First-principles data

[r2SCAN] W3Al5 (Pmmm), Cd substituting for Al (site 3 of 4), 5% Cd: density of states within about 0.4 eV of the Fermi level = 0.518 states/eV per atom
[PBE] CrAgCs₂Cl₆ (P-3m1), neutral Va_Cl, 30-atom host supercell: mean outward shift of the defect site's first shell of neighbours = 0.045 Å, largest shift of a host atom = 0.378 Å
[PBE] In (I4/mmm), (001) surface, 18.3 Å film (remark: doubtful): density of states within about 0.2 eV of the Fermi level = 0.583 states/eV per atom
[PBE] MoGeSi(100) surface (I4mm), film 6.6 angstroms in thickness: density of states within about 0.2 eV of the Fermi level = 0.793 states/eV per atom